Task: estimate the HSE06 + SOC result for free carriers (electrons) in KSrNb2O6F (Immm).
Answer: Seebeck coefficient at 600 K and a carrier concentration of 1e+18 cm⁻³ -595 μV/K, Seebeck coefficient at 600 K and a carrier concentration of 1e+19 cm⁻³ -397 μV/K, Seebeck coefficient at 600 K and a carrier concentration of 1e+20 cm⁻³ -201 μV/K and Seebeck coefficient at 600 K and a carrier concentration of 1e+21 cm⁻³ -41 μV/K

Task: estimate the r2SCAN + SOC result for free holes in half-Heusler TiIrSb (remark: The undoped crystal's own electrons and holes change the coefficient by 10 μV/K or more up to 10¹⁹ per cm³ at 900 K, and the second set's often at heavier doping and lower temperature too. Those values hang on the gap, and on giving electrons and holes the same relaxation time. HSE06 gives these bands a gap of 1.59 eV).
Answer: Seebeck coefficient at 600 K and a carrier concentration of 1e+18 cm⁻³ 669 μV/K, Seebeck coefficient at 600 K and a carrier concentration of 1e+19 cm⁻³ 472 μV/K, Seebeck coefficient at 600 K and a carrier concentration of 1e+20 cm⁻³ 280 μV/K and Seebeck coefficient at 600 K and a carrier concentration of 1e+21 cm⁻³ 130 μV/K

Q: What does HSE06 + SOC give for free carriers (electrons) in ordered Zr0.5Ti0.5O2 (P1) (remark: The electrons are so heavy that they may hop rather than move in bands, which the calculation assumes)?
A: The Seebeck coefficient at 600 K and a carrier concentration of 1e+18 cm⁻³ is -770 μV/K, the Seebeck coefficient at 600 K and a carrier concentration of 1e+19 cm⁻³ is -571 μV/K, the Seebeck coefficient at 600 K and a carrier concentration of 1e+20 cm⁻³ is -372 μV/K and the Seebeck coefficient at 600 K and a carrier concentration of 1e+21 cm⁻³ is -172 μV/K.

Q: What does r2SCAN + SOC give for electrons in Al2CS (I-42d)?
A: The Seebeck coefficient at 600 K and a carrier concentration of 1e+18 cm⁻³ is -452 μV/K, the Seebeck coefficient at 600 K and a carrier concentration of 1e+19 cm⁻³ is -259 μV/K and the Seebeck coefficient at 600 K and a carrier concentration of 1e+20 cm⁻³ is -114 μV/K.